Calculations on the Ni-Ag-In compound Ni3AgIn8 (space group P422) with SevenNet-0 (machine-learned potential) yield a ΔHf of -0.11 eV per atom. With PET-MAD-S 1.6 (machine-learned potential), we obtain for the (110) surface of Pb5S4Se (space group I4/mmm) (11.8 Å film) a surface formation energy of 0.16 J m-2. With PBEsol, we obtain for the (110) surface of GdLi (space group Pm-3m) (5.2 Å film) a largest atomic spin magnetic moment of 6.938 μ_B. Calculations on WMoSi4 (tungsten molybdenum silicide) (space group Cmmm) with LDA yield a lowest Γ-point phonon frequency excluding acoustic modes (imaginary reported as negative) of 178.9 cm-1. With PBE+D3(BJ), we obtain for PdTa2S3Se3 (space group Cm) a mean spacing of neighbouring layers of 5.879 Å. With PBE, we obtain for Si3GeSn2 (space group Imm2) (remark: doubtful) an average DOS within approximately ±0.2 eV of the Fermi level of 0.051 states/eV per atom. Calculations on a neutral N vacancy (site 1 of 3) in Lu3In2N5 (space group C2/m) (30-atom cell, from the pure elements) with PBEsol (remark: doubtful: it includes the strain energy of another functional's geometry) yield an energy of formation of 3.33 eV. Calculations on Se_{P} (q = 0) in AlPSe4 (space group C2) (periodic cell with 36 atoms) with rev-vdW-DF2 yield a net spin magnetic moment per cell of 0.997 μ_B and a largest atomic spin magnetic moment of 0.113 μ_B. Calculations on B_{i} (q = 0) in Li-Mg compound Li11Mg (space group P-6m2) (48-site supercell, μ_Li at the Li-rich limit) with PBE (remark: doubtful: it includes the strain energy of another functional's geometry) yield an energy of formation of 1.74 eV. Calculations on a (001) slab of FePtSi2 (iron platinum silicide) (space group P2_1) (film 4.7 angstroms in thickness) with PBEsol (remark: doubtful) yield an electron affinity of 5.07 eV. Calculations on a 2D form of NbWReS6 (niobium tungsten rhenium sulfide) (space group Cm) (N = 2 layers) with LDA (remark: doubtful) yield an ionization potential (IP) of 5.48 eV. With PBEsol, we obtain for alpha-cristobalite silicon(IV) oxide (space group P4_12_12) a computed band gap Eg of 5.48 eV. Measurements on SiO2 (amorphous, fused silica) find a band gap of 9.0 eV (298 K).